r2SCAN shifted to the HSE06 gap predicts that pyrochlore ytterbium titanate has a refractive index n (λ → ∞) of 2.07, a high-frequency dielectric constant ε_∞ of 4.29, a refractive index at 589 nm of 2.11, an Abbe number (ν_d) of 40, a direct absorption edge (α = 1 μm⁻¹) of 4.32 eV and a computed energy difference ΔE (absorption onset minus band gap) of 0.17 eV.

r2SCAN shifted to the HSE06 gap gives rhombohedral KAgB2Cl8 [R-3] a refractive index n (λ → ∞) of 1.72, a high-frequency dielectric constant ε_∞ of 2.97, a refractive index at 589 nm of 1.75, a long-wavelength refractive-index anisotropy of 0.003, a 589 nm birefringence of 0.003 and an Abbe number (ν_d) of 50.

r2SCAN shifted to the HSE06 gap gives PtRhSnO6 [P42nm] a refractive index n (λ → ∞) of 3.26, a high-frequency dielectric constant ε_∞ of 10.6, a refractive index at 589 nm of 1.83, a long-wavelength refractive-index anisotropy of 0.188, a 589 nm birefringence of 0.701 and a direct absorption edge (α = 1 μm⁻¹) of 1.49 eV.

r2SCAN+U shifted to the HSE06 gap predicts that monoclinic Ni3OF5 [P2_1] has a refractive index n (λ → ∞) of 1.68, a high-frequency dielectric constant ε_∞ of 2.81, a refractive index at 589 nm of 1.73, a long-wavelength refractive-index anisotropy of 0.051, a 589 nm birefringence of 0.061 and an Abbe number (ν_d) of 15.

r2SCAN+rVV10 shifted to the HSE06 gap gives Ba2BiTaS6 [C2/m] a refractive index n (λ → ∞) of 3.16, a high-frequency dielectric constant ε_∞ of 10.0, a refractive index at 589 nm of 4.29, a long-wavelength refractive-index anisotropy of 0.089, a 589 nm birefringence of 0.716 and a direct absorption edge (α = 1 μm⁻¹) of 1.69 eV.

r2SCAN+U shifted to the HSE06 gap predicts that triclinic Na3LiMo2O6 [P-1] has a refractive index n (λ → ∞) of 2.06, a high-frequency dielectric constant ε_∞ of 4.26, a refractive index at 589 nm of 2.19, a long-wavelength refractive-index anisotropy of 0.232, a 589 nm birefringence of 0.396 and a direct absorption edge (α = 1 μm⁻¹) of 2.16 eV.

r2SCAN+rVV10 shifted to the HSE06 gap predicts that monoclinic KBiP2S7 [P2_1/c] has a refractive index n (λ → ∞) of 2.47, a high-frequency dielectric constant ε_∞ of 6.10, a refractive index at 589 nm of 2.64, a long-wavelength refractive-index anisotropy of 0.120, a 589 nm birefringence of 0.169 and an Abbe number (ν_d) of 11.

r2SCAN+rVV10 shifted to the HSE06 gap predicts that monoclinic Ba5SnTe6 [C2/m] has a refractive index n (λ → ∞) of 2.57, a high-frequency dielectric constant ε_∞ of 6.60, a refractive index at 589 nm of 2.87, a long-wavelength refractive-index anisotropy of 0.006, a 589 nm birefringence of 0.014 and a direct absorption edge (α = 1 μm⁻¹) of 2.60 eV.

r2SCAN+U shifted to the HSE06 gap gives monoclinic K3Ni2O4 [P2_1/m] a refractive index n (λ → ∞) of 1.93, a high-frequency dielectric constant ε_∞ of 3.73, a refractive index at 589 nm of 2.18, a long-wavelength refractive-index anisotropy of 0.403, a 589 nm birefringence of 0.818 and a direct absorption edge (α = 1 μm⁻¹) of 2.29 eV.

r2SCAN+rVV10 shifted to the HSE06 gap predicts that RbSbP2S6 [P21] has a refractive index n (λ → ∞) of 2.42, a high-frequency dielectric constant ε_∞ of 5.85, a refractive index at 589 nm of 2.57, a long-wavelength refractive-index anisotropy of 0.174, a 589 nm birefringence of 0.199 and an Abbe number (ν_d) of 12.

r2SCAN shifted to the HSE06 gap predicts that orthorhombic LiCrZrS4 [Imma] has a refractive index n (λ → ∞) of 2.72, a high-frequency dielectric constant ε_∞ of 7.37, a refractive index at 589 nm of 3.20, a long-wavelength refractive-index anisotropy of 0.062, a 589 nm birefringence of 0.195 and a direct absorption edge (α = 1 μm⁻¹) of 1.96 eV.

r2SCAN+rVV10 shifted to the HSE06 gap predicts that orthorhombic BaGa2Te2S2 [Cccm] has a refractive index n (λ → ∞) of 2.46, a high-frequency dielectric constant ε_∞ of 6.04, a refractive index at 589 nm of 2.66, a long-wavelength refractive-index anisotropy of 0.342, a 589 nm birefringence of 0.507 and a direct absorption edge (α = 1 μm⁻¹) of 2.79 eV.

r2SCAN shifted to the HSE06 gap+SOC predicts that NaInPo2 [I4/mcm] has a refractive index n (λ → ∞) of 3.52, a high-frequency dielectric constant ε_∞ of 12.4, a refractive index at 589 nm of 3.28, a long-wavelength refractive-index anisotropy of 0.636, a 589 nm birefringence of 0.671 and a direct absorption edge (α = 1 μm⁻¹) of 0.88 eV.

r2SCAN shifted to the HSE06 gap predicts that monoclinic Fr2Mg3F8 [C2/m] has a refractive index n (λ → ∞) of 1.46, a high-frequency dielectric constant ε_∞ of 2.14, a refractive index at 589 nm of 1.47, a long-wavelength refractive-index anisotropy of 0.013, a 589 nm birefringence of 0.013 and an Abbe number (ν_d) of 87.

r2SCAN shifted to the HSE06 gap gives monoclinic Lu2Ti4O11 [C2/c] a refractive index n (λ → ∞) of 2.17, a high-frequency dielectric constant ε_∞ of 4.70, a refractive index at 589 nm of 2.23, a long-wavelength refractive-index anisotropy of 0.119, a 589 nm birefringence of 0.132 and an Abbe number (ν_d) of 27.

r2SCAN+rVV10 shifted to the HSE06 gap gives C11H14Ag2I3NS2 [P-1] a refractive index n (λ → ∞) of 1.99, a high-frequency dielectric constant ε_∞ of 3.94, a refractive index at 589 nm of 2.07, a long-wavelength refractive-index anisotropy of 0.262, a 589 nm birefringence of 0.323 and an Abbe number (ν_d) of 14.

r2SCAN shifted to the HSE06 gap gives orthorhombic LaBi2IO8 [Cmmm] a refractive index n (λ → ∞) of 2.19, a high-frequency dielectric constant ε_∞ of 4.81, a refractive index at 589 nm of 2.32, a long-wavelength refractive-index anisotropy of 0.120, a 589 nm birefringence of 0.168 and a direct absorption edge (α = 1 μm⁻¹) of 2.64 eV.

r2SCAN shifted to the HSE06 gap gives PrNdNb2O8 [I-4] a refractive index n (λ → ∞) of 2.06, a high-frequency dielectric constant ε_∞ of 4.23, a refractive index at 589 nm of 2.10, a long-wavelength refractive-index anisotropy of 0.066, a 589 nm birefringence of 0.072 and an Abbe number (ν_d) of 38.

r2SCAN shifted to the HSE06 gap gives hexagonal InCr3Se3 [P6_3/m] a refractive index n (λ → ∞) of 3.28, a high-frequency dielectric constant ε_∞ of 10.8, a refractive index at 589 nm of 3.68, a long-wavelength refractive-index anisotropy of 0.265, a 589 nm birefringence of 0.464 and a direct absorption edge (α = 1 μm⁻¹) of 1.39 eV.

r2SCAN shifted to the HSE06 gap gives orthorhombic Sc3AlC3 [Pnma] a refractive index n (λ → ∞) of 3.79, a high-frequency dielectric constant ε_∞ of 14.4, a refractive index at 589 nm of 4.38, a long-wavelength refractive-index anisotropy of 0.329, a 589 nm birefringence of 0.977 and a direct absorption edge (α = 1 μm⁻¹) of 0.74 eV.

r2SCAN+rVV10 shifted to the HSE06 gap predicts that monoclinic magnesium bromide chloride [P2_1/m] has a refractive index n (λ → ∞) of 1.77, a high-frequency dielectric constant ε_∞ of 3.15, a refractive index at 589 nm of 1.80, a long-wavelength refractive-index anisotropy of 0.024, a 589 nm birefringence of 0.026 and an Abbe number (ν_d) of 43.

r2SCAN+rVV10 shifted to the HSE06 gap predicts that rhombohedral ThPuCl6 [R-3] has a refractive index n (λ → ∞) of 2.15, a high-frequency dielectric constant ε_∞ of 4.64, a refractive index at 589 nm of 1.99, a long-wavelength refractive-index anisotropy of 0.114, a 589 nm birefringence of 0.549 and a direct absorption edge (α = 1 μm⁻¹) of 1.37 eV.

r2SCAN+U shifted to the HSE06 gap predicts that tetragonal Ba2CaCr2O6 [I4/mmm] has a refractive index n (λ → ∞) of 2.10, a high-frequency dielectric constant ε_∞ of 4.43, a refractive index at 589 nm of 2.34, a long-wavelength refractive-index anisotropy of 0.125, a 589 nm birefringence of 0.380 and a direct absorption edge (α = 1 μm⁻¹) of 2.17 eV.

r2SCAN+rVV10 shifted to the HSE06 gap gives orthorhombic RbGdMgSe3 [Cmcm] a refractive index n (λ → ∞) of 2.19, a high-frequency dielectric constant ε_∞ of 4.79, a refractive index at 589 nm of 2.30, a long-wavelength refractive-index anisotropy of 0.109, a 589 nm birefringence of 0.142 and an Abbe number (ν_d) of 14.

r2SCAN+rVV10 shifted to the HSE06 gap gives C6H12CaO14P2 [P-1] a refractive index n (λ → ∞) of 1.61, a high-frequency dielectric constant ε_∞ of 2.61, a refractive index at 589 nm of 1.64, a long-wavelength refractive-index anisotropy of 0.236, a 589 nm birefringence of 0.265 and an Abbe number (ν_d) of 37.

r2SCAN shifted to the HSE06 gap predicts that monoclinic K3BiHg2O6 [C2/m] has a refractive index n (λ → ∞) of 2.02, a high-frequency dielectric constant ε_∞ of 4.07, a refractive index at 589 nm of 2.10, a long-wavelength refractive-index anisotropy of 0.238, a 589 nm birefringence of 0.253 and a direct absorption edge (α = 1 μm⁻¹) of 2.72 eV.

r2SCAN+rVV10 shifted to the HSE06 gap gives RbGeBr3 [Pna21] a refractive index n (λ → ∞) of 2.07, a high-frequency dielectric constant ε_∞ of 4.27, a refractive index at 589 nm of 2.22, a long-wavelength refractive-index anisotropy of 0.042, a 589 nm birefringence of 0.074 and a direct absorption edge (α = 1 μm⁻¹) of 2.57 eV.

r2SCAN+U shifted to the HSE06 gap predicts that BaCo(SeO3)2 [Pnma] has a refractive index n (λ → ∞) of 1.88, a high-frequency dielectric constant ε_∞ of 3.55, a refractive index at 589 nm of 1.92, a long-wavelength refractive-index anisotropy of 0.080, a 589 nm birefringence of 0.086 and an Abbe number (ν_d) of 35.

r2SCAN+rVV10 shifted to the HSE06 gap predicts that monoclinic Tl3PmAc2Se6 [C2/m] has a refractive index n (λ → ∞) of 2.65, a high-frequency dielectric constant ε_∞ of 7.01, a refractive index at 589 nm of 2.90, a long-wavelength refractive-index anisotropy of 0.012, a 589 nm birefringence of 0.022 and a direct absorption edge (α = 1 μm⁻¹) of 2.82 eV.

r2SCAN+rVV10 shifted to the HSE06 gap predicts that monoclinic Na2LaPuSe4 [P2/m] has a refractive index n (λ → ∞) of 2.28, a high-frequency dielectric constant ε_∞ of 5.20, a refractive index at 589 nm of 2.40, a long-wavelength refractive-index anisotropy of 0.163, a 589 nm birefringence of 0.216 and a direct absorption edge (α = 1 μm⁻¹) of 2.67 eV.

r2SCAN shifted to the HSE06 gap predicts that orthorhombic RbCu2VS4 [Ama2] has a refractive index n (λ → ∞) of 2.44, a high-frequency dielectric constant ε_∞ of 5.94, a refractive index at 589 nm of 2.79, a long-wavelength refractive-index anisotropy of 0.149, a 589 nm birefringence of 0.227 and a direct absorption edge (α = 1 μm⁻¹) of 2.27 eV.

r2SCAN+rVV10 shifted to the HSE06 gap gives tetragonal GdBiO2I2 [P4mm] a refractive index n (λ → ∞) of 2.42, a high-frequency dielectric constant ε_∞ of 5.86, a refractive index at 589 nm of 2.56, a long-wavelength refractive-index anisotropy of 0.164, a 589 nm birefringence of 0.202 and an Abbe number (ν_d) of 13.